Calculated properties

compound	symmetry	case	method	remark	result
TlSrWNbO6	F-43m	-	PBEsol	-	density of states within about 0.2 eV of the Fermi level 0.247 states/eV per atom
Fe2Co5	I4/mmm, #139	-1.5% equibiaxial strain in (001)	r2SCAN	-	density of states within about 0.2 eV of the Fermi level 0.784 states/eV per atom; spin polarisation near the Fermi level -65.88 %; largest spin moment on one atom 2.850 μB
Pd5IrGeSi2	Amm2, #38	-	PBE	-	density of states within about 0.2 eV of the Fermi level 0.380 states/eV per atom
NaTi2CAs	P4mm, #99	lattice parameters set to NaTi2CP values	WC	doubtful	density of states within about 0.2 eV of the Fermi level 0.421 states/eV per atom
Ca2SbPS6	Fm-3m, #225	-	r2SCAN	-	density of states within about 0.2 eV of the Fermi level 0.421 states/eV per atom
Ta3Co3GeSi2	P-6, #174	-	LDA	-	density of states within about 0.2 eV of the Fermi level 0.772 states/eV per atom
Au2Cu	P63/mmc, #194	-	LDA	-	density of states within about 0.2 eV of the Fermi level 0.292 states/eV per atom
tetragonal rutile VO2	-	-	PBE	-	density of states within about 0.2 eV of the Fermi level 0.516 states/eV per atom; spin polarisation near the Fermi level 96.49 %; largest spin moment on one atom 0.839 μB
PdNi3Al4	P4/mmm	-	AM05	-	density of states within about 0.2 eV of the Fermi level 0.388 states/eV per atom
VC	Fm-3m, #225	lattice parameters set to TiC values	PBE	-	density of states within about 0.2 eV of the Fermi level 0.691 states/eV per atom; mean Fermi velocity 3.985 10⁵ m/s
PtPdGe2	P21/m, #11	+3% [010] uniaxial strain, lateral dimensions fixed	LDA	-	density of states within about 0.2 eV of the Fermi level 0.274 states/eV per atom
CuS	P42/mmc, #131	-	BLYP	-	density of states within about 0.2 eV of the Fermi level 0.383 states/eV per atom; mean Fermi velocity 6.312 10⁵ m/s
LiAg2	Fd-3m, #227	+1% equibiaxial strain in (001)	PBE	-	density of states within about 0.2 eV of the Fermi level 0.325 states/eV per atom; energy relative to the unstrained cell 0.631 meV/atom; mean in-plane stress, positive in tension 0.589 GPa
FeCo3PdNi3	P-4m2, #115	uniaxial strain ∥ [001]: +2.4%	WC	-	density of states within about 0.2 eV of the Fermi level 1.136 states/eV per atom; spin polarisation near the Fermi level -68.08 %; largest spin moment on one atom 2.583 μB
zinc-blende Sn0.5Ge0.5	-	-	LDA (VWN)	doubtful	density of states within about 0.2 eV of the Fermi level 0.075 states/eV per atom
RbLaMn4As4	C2/m, #12	-	WC	doubtful	density of states within about 0.2 eV of the Fermi level 0.269 states/eV per atom